Calculated properties

cubic antiperovskite Ca3GeO (Pm-3m); MACE-MPA-0 (machine-learned potential); ΔEf: -1.63 eV/atom
PdSi (P2_13); PET-OMat-S (machine-learned potential); ΔEf: -0.37 eV/atom; vs measured: PdSi (Pnma): formation enthalpy = -54 kJ/mol
ordered Ta0.5Nb0.5P (C2); GGA-PBE; ΔEf: -0.99 eV/atom
BaBiO3 (Pm-3m); RPBE; ΔEf: -1.74 eV/atom
CoNi3Si8 (P4/mmm); PW91 (remark: doubtful: it includes the strain energy of another functional's geometry); ΔEf: -0.38 eV/atom
Ge13C3 (Cm); PET-OMat-S (machine-learned potential); ΔEf: 0.43 eV/atom
Cd2AsI (P-6m2); DFT-LDA; ΔEf: -0.23 eV/atom
RuPtGeSi (Pmn21); SevenNet-0 (machine-learned potential); ΔEf: -0.57 eV/atom
Sc2InBN4 (P2/m); GGA-PBE; ΔEf: -0.82 eV/atom
InGa2P3 (P3m1); DFT-LDA; ΔEf: -0.30 eV/atom
BaSrRu2O6 (Amm2); GGA-PBE; ΔEf: -1.69 eV/atom
GaAl2P3 (Cm); r²SCAN (remark: doubtful: it includes the strain energy of another functional's geometry); ΔEf: -0.67 eV/atom
PtNiCuAl3 (P3m1); GGA-PBE (remark: doubtful: it includes the strain energy of another functional's geometry); ΔEf: -0.62 eV/atom
ZrS2 (P42/nmc); WC (remark: doubtful: it includes the strain energy of another functional's geometry); ΔEf: -1.42 eV/atom; vs measured: ZrS2 (P-3m1): formation enthalpy = -135.3 kcal/mol (298 K)
ordered Hg0.8Mg0.2Se0.2Te0.8 (I-4); SCAN (remark: doubtful: it includes the strain energy of another functional's geometry); ΔEf: -0.32 eV/atom
ordered Ga0.5Al0.5P (Ima2); PET-MAD-S 1.6 (machine-learned potential); ΔEf: -0.63 eV/atom